Compound, Symmetry, Functional, Energy above hull (E_hull) [meV/atom], E_coh [eV/atom], Theoretical density [g/cm3]
Sc₂OSe₂, C2/m, r2SCAN, 44, 5.75, 4.32